Computed values

r2SCAN on r2SCAN+rVV10 geometries gives the adsorbed product of the step O-H* + SiHCl3 → O-SiHCl2* + HCl on OH-terminated amorphous SiO2 (4.1 OH nm⁻²) (coverage 0.69 per nm²) (remark: one small patch, and a learned potential made the glass; the surface is metastable, as it has a lower form; the product may have lower forms) a change in the vacuum energy level from the adsorbate-free to the adsorbate-covered surface of 0.11 eV.